{"formula": "α-quartz SiO2", "sg": "P3_221", "case": "pair made of an As substitutional on Si and F in an interstitial position, charge +1, spin 1/2, about C1 symmetry, nucleus: F with 1 O at 1.93 Å, part of the defect and with the most spin", "xc": "PBEsol on HSE06 geometries", "remark": "in a test radical the isotropic part was over 25% off the all-electron value", "¹⁹F isotropic hyperfine interaction A_iso [MHz]": 353, "¹⁹F axial hyperfine parameter (A∥ − a_iso)/2 [MHz]": 853}